reaction Rh(MeCp)* + O* → Rh* + cyclo[C(CH3)(O)CHCHCHCH]* on Rh(100) by optB88-vdW//rev-vdW-DF2 (remark: this method puts whole depositions too far uphill; a ligand is bound by another atom than usual; an adsorbate's ring lies on the surface, and has nearly left its metal) => reaction energy with each species adsorbed separately 0.50 eV
4H-SiC (P63mc), Al on Si's site next to Si on C's site, 4H polytype, charge 0, spin 1/2, on the quasi-cubic site of C and the quasi-cubic site of Si, about C3v symmetry, nucleus: Al with 3 C at 1.93 Å and 1 Si at 2.36 Å, part of the defect, 2.36 Å from the atom with the most spin by r2SCAN on HSE06 geometries (remark: the isotropic part lacks core polarization) => ²⁷Al Fermi contact coupling A_iso -12.4 MHz, ²⁷Al dipolar hyperfine coupling b (A_∥ = a_iso + 2b) 16.9 MHz
HfZrO4 (Pc), La on Hf's site next to Ti on Hf's site, an ordered alloy, in its lowest form at each charge by DD-r2SCAN (remark: the pair may not be bound; not checked against measurements) => relaxation volume (charge state -3, electron reservoir at the VBM) 19.5 Å³, V_rel (q = -3, E_F = CBM) 13.0 Å³
a-SiO2 with OH coverage of 4.1 nm⁻², C atom (in C7H11NZr; bonded to 3 H and N; one of 2 alike) of the adsorbed product of the step O-H* + O-Zr(C5H5)(NMe2)2* → (O)2Zr(C5H5)(NMe2)* + HNMe2 (earlier: ZrCp(NMe2)3 binds at O-H and loses NMe2 as HNMe2), adsorption density 0.69 nm⁻² by r2SCAN ΔSCF on r2SCAN+rVV10 geometries (remark: not checked against measurements; one small patch, and a learned potential made the glass; the surface is metastable, as it has a lower form; the product may have lower forms) => C 1s core-level shift relative to C bonded to 3 H and N in gas-phase ZrCp(NMe2)3 0.48 eV